Simulation summary

| Compound | Symmetry | System | Method | Remark | VBM depth below vacuum [eV] |
|---|---|---|---|---|---|
| monoclinic barium scandium copper selenide BaScCuSe3 (0 1 0) | P21/m, #11 | 4.0 Å film | AM05 | - | 5.01 |
| rhombohedral Sb2S2Te | R3m, #160 | two-dimensional structure, 2 layers | r2SCAN+D3(BJ) | doubtful | 4.38 |
| rhombohedral tin zirconium bromide SnZrBr6 (11-20) | R-3, #148 | 13.6 Å film | PBEsol | doubtful: the cells may differ in a second way, such as a distortion that only some of them made, so their differences needn't come from the stated change | 6.72 |
| orthorhombic SnSiGe2 (0 1 0) | Pmc21, #26 | 7.1 Å film, hydrogen-capped | HSE06 | - | 4.66 |
| ullmannite-type IrBiSe (0 0 1) | - | 6.3 Å film | HSE06 | - | 4.97 |
| rhombohedral potassium gadolinium sulfide KGdS2 (11-20) | R-3m, #166 | 8.1 Å film | PBEsol | - | 4.54 |
| tetragonal rubidium sodium lanthanum fluoride Rb2NaLaF6 (1 0 0) | I4/m, #87 | 6.3 Å film | PBEsol | - | 7.08 |
| orthorhombic francium zinc iodide FrZnI3 (0 1 0) | Cmc21, #36 | 7.4 Å film | mBEEF | - | 6.36 |
| monoclinic Pb4AsI5 (0 1 0) | C2/m, #12 | 8.9 Å film | r²SCAN | - | 5.37 |
| monoclinic Ba2GeO2Te2 (0 1 0) | P21/m, #11 | 12.8 Å film | r²SCAN | - | 5.23 |
| MgSnN2 | I-42d | (110) surface, 6.8 Å film | PBEsol | - | 5.20 |
| hafnium disulfide | - | two-dimensional structure | LDA | - | 6.55 |
| orthorhombic calcium nickel oxide CaNi2O5 (1 0 0) | Pmmn, #59 | 8.9 Å film | HSE06 | - | 5.78 |
| trigonal Ga3AlPSb3 (11-20) | P3m1, #156 | 4.2 Å film | HISS+SOC | doubtful: this k-mesh is coarse for a metal | 5.77 |
| orthorhombic AlB2PAs2 (1 0 0) | Imm2, #44 | 8.8 Å film | HSE06 | - | 5.85 |
| monoclinic NaHClBr (0 1 0) | Cm, #8 | 4.4 Å film | PBEsol | - | 7.28 |